Computed values

Formula & Space group & System & Functional & Remark & Result \\
\hline
adsorbate-free Co(0001) & - & N atom (bonded to H and 2 C, and to Co of the surface) of intact adsorbed pyrrole, 1.19 nm⁻² coverage & r²SCAN ΔSCF on r²SCAN+rVV10 geometries & its lab check passed, but had no case like this & core-level N 1s binding energy (from the Fermi level, calibrated to one measured line) 400.04 eV \\
short-circuited ZrB$_{2}$(0001)/Hf$_{0.5}$Zr$_{0.5}$O$_{2}$(001)/ZrB$_{2}$(0001) capacitor with a polar Pca2_1 film and B-terminated electrodes & - & ferroelectric: ordered alloy, 8 cation layers, single domain, electrodes: AlB$_{2}$-type ZrB$_{2}$ strained to the ferroelectric, interfaces: abrupt, polarization reference: cubic fluorite & TASK on r²SCAN+rVV10 geometries & the same calculation in HSE06 missed its lab check & electron barrier (interface that the polarization points away from) 2.35 eV; electron barrier (interface that the polarization points toward) 2.81 eV; hole barrier (interface that the polarization points away from) 3.03 eV; hole barrier (interface that the polarization points toward) 2.58 eV \\
an O vacancy in amorphous In-Ga-Zn oxide (In:Ga:Zn = 4:2:3) & - & 168-atom sample no. 5 & HSE06 (relaxed in HSE06) + transition-state theory with r²SCAN prefactors & a learned potential made the glass; not checked against measurements & activation energy of the defect's diffusivity (charge +2, 100 to 400 °C) 1.56 eV; log10 of the diffusivity's Arrhenius prefactor in cm²/s (charge +2, 100 to 400 °C) -0.9 \\
sinoite (Si$_{2}$ON$_{2}$) & - & $\mathrm{Cl_{N}}$ center & G0W0 from r²SCAN + r²SCAN relaxation energies & the host's gap may be too narrow; the carriers probably lie mostly on the host's atoms; not converged with the cell's size; not checked against measurements & transition level above valence band (+2/0) 3.25 eV; transition level above valence band (0/-1) 4.80 eV; transition level above valence band (-1/-2) 5.03 eV \\
clean β2(2×4) reconstruction of GaAs(001) & - & reaction GaCH3(g) → GaCH3* (adsorption of a growth species), 2.55 nm² slab cell & rev-vdW-DF2//r²SCAN+rVV10 & not checked against measurements; includes a rearrangement of the surface & adsorption energy (negative if bound) -2.18 eV \\
gas-phase dissociative ionization e⁻ + ZrF4(py) → ZrF4⁺ + pyridine + 2 e⁻ & - & py: pyridine & r²SCAN-D4//ωB97X-D3(BJ) & not checked against measurements & thermochemical threshold energy at 0 K 14.50 eV \\
amorphous 1:2:1 indium-gallium-zinc oxide & - & O atom (neighbours Ga at 1.85 Å (which has 4 O), Zn at 1.91 Å (4 O), In at 2.15 Å (6 O)), defect-free quenched configuration #1, spectral broadening 1 eV, measured ZnO peak used as the energy calibration standard & r²SCAN with half a core hole & such values missed their lab check; a learned potential made the glass & onset of the O K-edge absorption (where the cross-section reaches 0.25 Mb) 532.49 eV; centroid of the O K-edge absorption (over 528 to 548 eV) 538.58 eV; peak energy of the O K-edge absorption (1st of 3 peaks) 534.2 eV; peak energy of the O K-edge absorption (2nd of 3 peaks) 536.1 eV; peak energy of the O K-edge absorption (3rd of 3 peaks) 543.2 eV \\
wurtzite GaN with 8.33% Y on the cation sublattice & - & zero external stress, random alloy modelled by one Ga$_{44}$Y$_{4}$N$_{48}$ SQS & HSE & the same calculation in r2SCAN+rVV10 missed its lab check & optical permittivity perpendicular to c 5.24; optical permittivity along c 5.37 \\
amorphous In2O3 & - & In atom (bonded to 5 O at 2.04 to 2.22 Å) (the lower in coupling of 2 such), defect-free, quenched sample 1 & r²SCAN & such values missed their lab check, which had only other elements; a learned potential made the glass; the sign means little, as η is near 1 & quadrupole coupling C_Q of ¹¹⁵In -219 MHz; field-gradient asymmetry η 0.92 \\
Ir single atom + 2 V_S (adjacent, both top layer) in free-standing 1H-MoS$_{2}$ monolayer & - & - & rev-vdW-DF2 on r²SCAN+rVV10 geometries & the same calculation in r2SCAN+rVV10 missed its lab check; the highest hop lies on one face, not in the crossing & energy relative to the free atom (at the transition state for passing through) -2.44 eV; energy relative to an adatom on the pristine sheet (at the transition state for passing through) 1.02 eV \\
one palladium atom on free-standing monolayer 1H-TaS$_{2}$ with one tantalum vacancy & - & - & RPBE on rev-vdW-DF2 geometries & not checked against measurements; leaving the opening costs more & barrier to pass through the sheet from its deepest site 2.26 eV \\
adsorbate-free Ir(111) & - & Cl atom (bonded to 3 Ir of the surface; one of 2 alike) of reacted SOCl2 (split into OS (on Ir) and 2 × Cl (on Ir)), 0.98 nm⁻² coverage & PBEsol ΔSCF on r²SCAN+rVV10 geometries & other products may be lower & core-level Cl 2p3/2 binding energy (from the Fermi level, calibrated to one measured line) 198.83 eV \\
β-Si3N4(0001) with 6.0 NH2 and 6.0 NH per nm² & - & C atom (in C6H16HfN2; bonded to 3 H and N; one of 2 alike) of the adsorbed product of the step N-H* + N-Hf(NEtMe)3* → (N)2Hf(NEtMe)2* + HNEtMe (earlier: Hf(NEtMe)4 binds at N-H and loses NEtMe as HNEtMe), coverage 0.67 per nm² & PBEsol ΔSCF on r²SCAN+rVV10 geometries & its lab check passed, but had no case like this; the product may have lower forms & core-level C 1s binding energy (from the vacuum level of the adsorbate-free surface, calibrated to one measured line) 289.64 eV \\
ZrO$_{2}$:Mg (Pca2₁, 9.38% cation-site substitution, 4.69% of O sites vacant for charge balance) & - & unstressed, one Zr$_{29}$Mg$_{3}$O$_{61}$ SQS, +P to −P along the lowest unconstrained path located, 32 f.u. switched & r²SCAN+rVV10 & a more distorted form of the stress-free polar phase is lower & volume per cation site (at the transition state) 33.62 Å³; theoretical band gap (at the transition state) 4.01 eV \\
hydrolysis of the In–O bond in the In$_{2}$O$_{3}$ cluster model In(OH)$_{2}$(H$_{2}$O)-OIn(OH)$_{2}$(H$_{2}$O) by H2O in aqueous solution & - & model with 3 extra explicit waters, bond hydrolysis in pure water & LC-ωPBE-D3(BJ)/SMD//B3LYP-D4 & this method missed its lab check; includes the metal's uptake of water; the metal may hold too few waters; forms with a further bridge, which can be much lower, were left out & Gibbs energy of the reactant complex relative to the separated reactants (25 °C) -37.8 kJ/mol; Gibbs energy of the transition state relative to the separated reactants (In-O breaks, 25 °C) 1.8 kJ/mol; Gibbs energy of the product complex relative to the separated reactants (25 °C) -0.9 kJ/mol \\
InGaZnO4 & P2/m & Ag on Ga's site, Ga and Zn ordered in rows, charge -1, spin 1/2, about Cs symmetry, nucleus: Ag with 5 O at 2.09 to 2.23 Å, part of the defect and with the most spin & DD-PBE0 on HSE06 geometries & - & net spin on the atom (in its Voronoi cell) 0.502 electrons \\